Calculated properties

## KCoCrSe3 in P21/m
DFT (r2SCAN) results
K 3p orbital occupancy per atom: 6.0
occupied K 3p band center relative to the valence band maximum: -14.34 eV
Co 3d orbital occupancy per atom: 7.5
occupied Co 3d band center relative to the valence band maximum: -2.69 eV
Cr 3d orbital occupancy per atom: 4.7
occupied Cr 3d band center relative to the valence band maximum: -2.23 eV

## cubic TcPbO3 in Fd-3m
DFT (r2SCAN) results
volume dependence of the magnetic moment, ∂ln m/∂ln V: 0.03
bulk modulus of elasticity: 162 GPa

## tetragonal TcCsP in P4/nmm
hybrid DFT (HSE06) results
magnitude of the largest Tc magnetic moment within atomic spheres: 0.80 μ_B

## EuThF6 in Cmme
DFT (r2SCAN) results
absolute value of the spin moment μS at the Eu site (SOC included): 6.74 μ_B
net spin moment with SOC: 6.98 μB per formula unit

## trigonal InYSrBr6 in P-31c
r2SCAN+rVV10 results
theoretical minimum vertical gap between the valence and conduction bands: 3.41 eV

## Ir2ZnGa2 in P4/mbm
DFT (r2SCAN) results
Ir 5d orbital occupancy per atom: 8.2
normalized first moment of the occupied Ir 5d projected density of states about EF: -2.98 eV
Zn 3d orbital occupancy per atom: 10
normalized first moment of the occupied Zn 3d projected density of states about EF: -7.53 eV
Ga 4s orbital occupancy per atom: 1.1
normalized first moment of the occupied Ga 4s projected density of states about EF: -7.71 eV

## LaCuW2O8 in P-1
DFT (r2SCAN) results
me* (10° from [1−10]): 2.1 m_e
electron effective mass at 18° from the normal to the ab plane: 5.5 m_e
me* (8° from [11−1]): 14 m_e

## tetragonal PrRbTe4 in P4/nbm
r2SCAN+rVV10 results
effective mass of electrons in the (001) plane: 0.36 m_e
electron effective mass along c: 4.8 m_e

## orthorhombic Al2InRh2NiHf3 in Amm2
DFT (r2SCAN) results
nearest-neighbour bond length d(Ni–Al): 2.43 Å
nearest-neighbour bond length d(Ni–In): 2.61 Å
nearest-neighbour bond length d(Hf–Rh): 2.68 Å
nearest-neighbour bond length d(Hf–Ni): 2.70 Å

## tetragonal AuRhNbTi in P4mm
DFT (r2SCAN) results
width of the hyperbolic region: 0.00 eV
mean imaginary part of the interband dielectric function from 800 to 2500 nm: 48

## BaSr3S4 in P4/mmm
hybrid DFT (HSE06) results
theoretical minimum vertical gap between the valence and conduction bands: 3.27 eV
theoretical band gap including spin-orbit coupling: 3.22 eV

## rhombohedral Ce2SF4 in R-3m
r2SCAN+U results
nearest-neighbour bond length d(Ce–F): 2.39 Å
nearest-neighbour bond length d(Ce–S): 3.09 Å

## RuNb4S8 in P63/mmc
DFT (r2SCAN) results
resistivity–mean free path product along the worst axis: 58.2 ×10⁻¹⁶ Ω m²

## orthorhombic CdKCs2F5 in Immm
DFT (r2SCAN) results
density of states effective mass for electrons: 0.49 m_e
effective DOS Nc (T = 300 K): 8.7e+18 per cm³
energy separation to the next conduction band: 1.20 eV
effective mass (holes): 2.0 m_e
hole density-of-states effective mass: 8.1 m_e
valence band effective density of states Nv at 300 K: 5.8e+20 per cm³

## monoclinic Al11RhMg in C2/m
DFT (r2SCAN) results
mean atoms-in-molecules (AIM) basin volume for Mg: 7.4 Å3
mean atoms-in-molecules (AIM) basin volume for Rh: 33.4 Å3
mean atoms-in-molecules (AIM) basin volume for Al: 15.8 Å3

## tetragonal AlPt2HfLa in I-4m2
DFT (r2SCAN) results
resistivity–mean free path product along the worst axis: 48.7 ×10⁻¹⁶ Ω m²